First-principles data

DFT-PBEsol gives orthorhombic Fe<sub>2</sub>Pd<sub>5</sub> (space group Immm, #71) a D(E) averaged from about 0.2 eV below to about 0.2 eV above E<sub>F</sub> of 0.686 states/eV per atom, a near-E<sub>F</sub> spin polarization of -43.96 % and a maximum site-projected spin moment of 3.162 μB. DFT-PBEsol gives tetragonal VPt<sub>2</sub>Ge (space group I4/mmm, #139) (lattice parameters set to VNi<sub>2</sub>Ge values) an average distance from each atom to its closest neighbor of 2.525 Å and an average distance from the Pt site to its 12 nearest neighbors of 2.556 Å. revTPSS gives Si4Ge3Sn (space group Pmm2) an atomic volume of 22.9 A^3/atom. r²SCAN+D3(BJ) gives monoclinic C<sub>20</sub>H<sub>28</sub>F<sub>2</sub>O<sub>4</sub> (space group P2<sub>1</sub>/c, #14) (remark: without LO-TO splitting) a highest-frequency Γ mode without LO–TO splitting of 3207 cm⁻¹.